zinc sulfide (ZnS) in F-43m, cubic, (111) ISF, εzz = −3% (z ∥ plane normal), enthalpy at the corresponding fixed σzz by r²SCAN (remark: not checked against measurements) -> fault energy per unit area 22.1 mJ/m²
I2 stacking fault on (0001) in a random wurtzite Al0.917Y0.083N alloy, no segregation by HSE06 on r2SCAN geometries (remark: the same calculation in r2SCAN missed its lab check) -> fault energy 301 mJ/m²
CdS in F-43m, shifted antiphase boundary on (110), after sliding sideways from the ideal structure by LDA on r2SCAN geometries (remark: not checked against measurements) -> fault energy per unit area 406 mJ/m²
lead (Pb) in Fm-3m, cubic, embedded four-layer slab with hexagonal stacking on (111), two-interface total by RPBE on r2SCAN geometries (remark: not checked against measurements) -> fault energy per unit area 103 mJ/m²
zinc selenide (ZnSe) in F-43m, cubic, (110) antiphase boundary, with in-plane displacement from the ideal configuration, p-type, carrier density 2×10²⁰ cm⁻³ by r²SCAN (remark: not checked against measurements) -> fault energy per unit area 1873 mJ/m²
osmium (Os) in P63/mmc, hexagonal, (0001) intrinsic stacking fault with ...ABABCBCB... stacking, 2% biaxial compressive strain in the plane by LDA on r2SCAN geometries (remark: not checked against measurements) -> fault energy per unit area 374 mJ/m²
SiC in P63mc, stacking fault (1,2) on (0001), 4H polytype, Zhdanov numbers counted towards the Si face by HSE06 on r2SCAN geometries (remark: not checked against measurements) -> fault energy per unit area 13.4 mJ/m²
boron nitride (BN) in F-43m, cubic, (110) antiphase boundary, after in-plane rigid-body translation from the ideal structure, 3% compressive strain normal to the plane, including work against the constant stress by LDA on r2SCAN geometries (remark: not checked against measurements) -> fault energy per unit area 6171 mJ/m²
copper (Cu) in Fm-3m, cubic, twinned slab bounded by two (111) twin boundaries three interplanar spacings apart, two-interface total by RPBE on r2SCAN geometries (remark: not checked against measurements) -> fault energy per unit area 39.8 mJ/m²
cadmium telluride (CdTe) in F-43m, cubic, shifted antiphase boundary (APB) on the (110) plane, translated along the interface relative to the ideal geometry by r²SCAN (remark: not checked against measurements) -> fault energy per unit area 261 mJ/m²
aluminum nitride (AlN) in P63mc, hexagonal, IDB* configuration of the (10-10) inversion domain boundary, εzz = −3% (z ∥ plane normal), enthalpy at the corresponding fixed σzz by PBEsol on r2SCAN geometries (remark: not checked against measurements) -> fault energy per unit area 288 mJ/m²
silver (Ag) in Fm-3m, cubic, (111) coherent twin boundary, ε∥ = +2% (biaxial, in-plane, tension positive) by r²SCAN (remark: not checked against measurements) -> fault energy per unit area 12.1 mJ/m²
rhenium (Re) in P63/mmc, hexagonal, I2-type BSF on (0001) by RPBE on r2SCAN geometries (remark: not checked against measurements) -> fault energy per unit area 200 mJ/m²
hafnium carbide (HfC) in Fm-3m, cubic, anion-centered coherent twin boundary (CTB) on (111) by RPBE on r2SCAN geometries (remark: not checked against measurements) -> fault energy per unit area 1713 mJ/m²
gallium antimonide (GaSb) in F-43m, cubic, (111) ISF, 2×10²⁰ h⁺/cm³ in the valence band by LDA on r2SCAN geometries (remark: not checked against measurements) -> fault energy per unit area 46.8 mJ/m²
Pt3Ti in Pm-3m, cubic, (001) antiphase boundary, fault vector 1/2[110] by PBEsol on r2SCAN geometries (remark: the same calculation in r2SCAN missed its lab check) -> fault energy per unit area -8.5 mJ/m²
zinc telluride (ZnTe) in F-43m, cubic, (111) coherent twin boundary, rotational twin, p-type, carrier concentration 10×10^20 cm^-3 by PBEsol on r2SCAN geometries (remark: not checked against measurements) -> fault energy per unit area 11.0 mJ/m²
beryllium oxide (BeO) in P63mc, hexagonal, I2-type BSF on (0001), 2% biaxial compressive strain in the plane by HSE06 on r2SCAN geometries (remark: not checked against measurements) -> fault energy per unit area 64.8 mJ/m²
BAs in F-43m, twin lamella three spacings thick on (111), both faces together by r²SCAN (remark: not checked against measurements) -> fault energy per unit area 32.9 mJ/m², unrelaxed fault energy 42.5 mJ/m²
Mg in P63/mmc, I2 stacking fault on (0001) by LDA on r2SCAN geometries (remark: not checked against measurements) -> fault energy per unit area 37.1 mJ/m²
Ru in Fm-3m, coherent twin boundary on (111), under 3% compressive strain along the plane's normal, counting the work against that constant stress by r²SCAN (remark: not checked against measurements) -> fault energy per unit area -358 mJ/m²
indium arsenide (InAs) in F-43m, cubic, (111) coherent twin boundary, rotational twin, p-type, carrier concentration 10×10^20 cm^-3 by PBEsol on r2SCAN geometries (remark: not checked against measurements) -> fault energy per unit area 15.6 mJ/m²
Ge in Fd-3m, coherent twin boundary on (111) by r2SCAN with an RPA correction (remark: not checked against measurements) -> fault energy per unit area 29.4 mJ/m²
gallium phosphide (GaP) in F-43m, cubic, (111) ISF by r2SCAN with an RPA correction -> fault energy per unit area 43.8 mJ/m²